DFT results

Formula & Case & Functional & Remark & Result \\
\hline
amorphous multicomponent oxide with In, Ga and Zn cations in a mole ratio of 1:2:1 & O atom (bonded to 1 In and 2 Ga; 2.90 Å from the defect) at an O vacancy (charge +2; the missing O was bonded to 1 In and 3 Ga; nearest metals In at 2.0 Å, Ga at 2.3 Å, Ga at 2.3 Å, Ga at 2.6 Å and Ga at 3.4 Å) & r2SCAN & such values missed their lab check; a learned potential made the glass; includes a lasting rearrangement of the glass & ¹⁷O NMR quadrupolar coupling parameter C_Q 5.03 MHz; electric field gradient asymmetry parameter 0.48 \\
amorphous indium zinc oxide with an atomic In:Zn ratio of 2:1 & O atom (bonded to 4 In at 2.07 to 2.40 Å), pristine, quenched model 5 & HSE06 on r²SCAN geometries & such values missed their lab check; a learned potential made the glass & ¹⁷O NMR quadrupolar coupling parameter C_Q -3.82 MHz \\
amorphous multicomponent oxide with In, Ga and Zn cations in a mole ratio of 1:4:1 & O atom (bonded to 1 In and 3 Ga; to 3 Ga without the defect; 3.33 Å from the defect) at an O vacancy (charge 0; the missing O was bonded to 1 In, 1 Ga and 2 Zn; nearest metals Zn at 1.7 Å, In at 1.7 Å, Zn at 1.8 Å, Ga at 2.4 Å and Ga at 3.6 Å) & HSE06 on r²SCAN geometries & such values missed their lab check; a learned potential made the glass & ¹⁷O NMR quadrupolar coupling parameter C_Q 3.32 MHz \\
amorphous gallium zinc oxide with an atomic Ga:Zn ratio of 1:2 & O atom (bonded to 3 Zn at 1.88 to 1.93 Å), pristine, quenched model 4 & HSE06 on r²SCAN geometries & such values missed their lab check; a learned potential made the glass & ¹⁷O NMR quadrupolar coupling parameter C_Q 5.32 MHz \\
amorphous multicomponent oxide with In, Ga and Zn cations in a mole ratio of 4:1:1 & O atom (bonded to 2 In, 1 Ga and 1 Zn at 1.83 to 2.33 Å), pristine, quenched model 7 & r2SCAN & such values missed their lab check; a learned potential made the glass & ¹⁷O NMR quadrupolar coupling parameter C_Q -3.11 MHz; electric field gradient asymmetry parameter 0.50 \\
amorphous In-Zn oxide (In:Zn = 5:1) & O atom (bonded to 3 In; 3.62 Å from the defect) at interstitial H (charge +1; as a hydroxyl; nearest metals Zn at 2.5 Å, Zn at 2.5 Å, In at 2.7 Å, In at 2.7 Å and In at 2.8 Å) & HSE06 on r²SCAN geometries & such values missed their lab check; a learned potential made the glass & ¹⁷O NMR quadrupolar coupling parameter C_Q 4.70 MHz \\
Ga2O3 in the amorphous state & O atom (bonded to 3 Ga; 2.84 Å from the defect) at interstitial H (charge +1; as a hydroxyl; nearest metals Ga at 2.4 Å, Ga at 2.4 Å, Ga at 2.8 Å, Ga at 3.0 Å and Ga at 3.3 Å) & r2SCAN & such values missed their lab check; a learned potential made the glass & ¹⁷O NMR quadrupolar coupling parameter C_Q 4.25 MHz; electric field gradient asymmetry parameter 0.77 \\
amorphous indium gallium oxide with an atomic In:Ga ratio of 2:1 & O atom (bonded to 2 In and 2 Ga; 3.30 Å from the defect) at interstitial H (charge +1; as a hydroxyl; nearest metals In at 2.3 Å, Ga at 2.4 Å, Ga at 2.7 Å, In at 3.0 Å and In at 3.2 Å) & LAK on r²SCAN geometries & such values missed their lab check; a learned potential made the glass; the sign means little, as η is near 1 & ¹⁷O NMR quadrupolar coupling parameter C_Q -1.98 MHz \\